Computed values

r2SCAN+rVV10 gives Ti2Gd2O5Te2 (I4/mmm) a largest magnetic moment from the spin density integrated over an atomic sphere of 6.90 Bohr magnetons.
r2SCAN meta-GGA predicts that Zn3Rh2Ti3 (P-62m) has a reflectance at 450 nm of 51 %, a reflectance at 550 nm of 55 %, a reflectance at 633 nm of 61 % and a reflectance at 650 nm of 60 %.
r2SCAN meta-GGA predicts that PdRu2Nb (P4/mmm) has a density of states at the Fermi level of 0.70 per eV per atom.
r2SCAN+rVV10 predicts that AgNa2CsCl4 (Cmcm) has a closest Ag–Cl contact distance of 2.52 Å, a closest Na–Cl contact distance of 2.76 Å and a closest Cs–Cl contact distance of 3.34 Å.
r2SCAN meta-GGA gives Pd5Si3 (C2/c) (remark: metallic, and in good metals electrons carry most of the heat) a K/μ of 3.71, a vl of 5.14 km/s, a speed of sound (transverse waves) of 2.29 km/s, a mean sound velocity vm of 2.58 km/s, a Debye temperature of 316 K and a theoretical minimum κL of 0.91 W/(m K).
r2SCAN meta-GGA predicts that KPd2P2 (C2/m) has a reflectance at 450 nm of 41 %, a reflectance at 550 nm of 41 %, a reflectance at 633 nm of 36 % and a reflectance at 650 nm of 34 %.
r2SCAN meta-GGA predicts that ZrV2Pd9 (R-3m) has an average volume of zirconium atoms by Bader partitioning of 12.0 Å^3, an average volume of vanadium atoms by Bader partitioning of 10.4 Å^3 and an average volume of palladium atoms by Bader partitioning of 16.5 Å^3.
r2SCAN+rVV10 gives BiRaBS4 (C2/m) a closest B–S contact distance of 1.79 Å, a closest Bi–S contact distance of 2.51 Å and a closest Ra–S contact distance of 3.27 Å.
r2SCAN meta-GGA predicts that ZnPd4Fe (P4/mmm) has a closest Fe–Pd contact distance of 2.59 Å and a closest Pd–Zn contact distance of 2.59 Å.
r2SCAN+rVV10 gives BiY (P63/mmc) a worst-axis resistivity scaling figure of merit ρ0 × λ of 120 ×10⁻¹⁶ Ω m².
HSE06 hybrid DFT predicts that DySm3N4 (Pm-3m) (remark: 4f levels left out) has a calculated minimum direct energy gap of 0.69 eV.
r2SCAN meta-GGA predicts that SnFe6Sc12 (Im-3) has a number of electrons outside the atoms per formula unit of 0.38.
HSE06 hybrid DFT predicts that CaAg2Cs2Cl6 (C2/m) has a calculated energy gap of 4.42 eV.
r2SCAN meta-GGA gives SnGa5In5 (P-6m2) a worst-axis resistivity scaling figure of merit ρ0 × λ of 11.6 ×10⁻¹⁶ Ω m².
r2SCAN+rVV10 gives Bi4Ag3MgBa2 (P-4m2) a number of electrons in occupied 6p states per Bi atom of 4.2 and a Bi 6p-band center vs. EF (occupied states) of -2.68 eV.
r2SCAN+rVV10 gives HfAu2Br6 (C2/c) an average Au Bader charge of 0.21 e, an average Hf Bader charge of 2.27 e and an average Br Bader charge of -0.45 e.
r2SCAN meta-GGA gives SnAuSc4N2 (P-6m2) a width of the hyperbolic region of 0.06 eV and an average interband ε₂ between 800 and 2500 nm of 36.
r2SCAN meta-GGA predicts that LiEuBS3 (Pnma) has a magnitude of e²qQ/h at the Eu site of 74.8 MHz, a position of the highest-frequency peak in the europium NQR spectrum of 21.4 MHz, a Vzz at the B nucleus of 2.03 ×10²¹ V/m², a ηQ(B) of 0.04, a magnitude of e²qQ/h at the B site of 1.99 MHz and a position of the highest-frequency peak in the boron NQR spectrum of 0.994 MHz.
r2SCAN meta-GGA predicts that CaAu2GaSn (P4/nmm) has a closest Au–Ga contact distance of 2.47 Å, a closest Au–Sn contact distance of 2.84 Å and a closest Ca–Au contact distance of 3.39 Å.
r2SCAN meta-GGA predicts that VPaKO5 (C2/c) has a number of electrons in occupied 3d states per V atom of 3.0, a centre of gravity of the occupied V 3d states with respect to the top of the valence band of -4.58 eV, a number of electrons in occupied 2p states per O atom of 4.7 and a centre of gravity of the occupied O 2p states with respect to the top of the valence band of -4.78 eV.
r2SCAN meta-GGA gives YbCu4Al8 (I4/mmm) an optical dielectric constant (real part, 633 nm) of -3.4 and an imaginary dielectric function ε2(633 nm) of 35.
r2SCAN+U+rVV10 predicts that C2H7MnO8P (P21/c) has an average Mn Bader charge of 1.62 e, an average H Bader charge of 0.57 e, an average C Bader charge of 0.83 e, an average P Bader charge of 3.64 e and an average O Bader charge of -1.36 e.
r2SCAN meta-GGA gives WSc2Si2 (P4/mbm) a CIE L* of 75, a redness (a*) of -1, a CIELAB yellow-blue coordinate b* of -1 and a C* of 2.
r2SCAN meta-GGA gives Ta2AcCsO7 (P4/mmm) an in-plane electron effective mass m*ab of 0.38 m_0.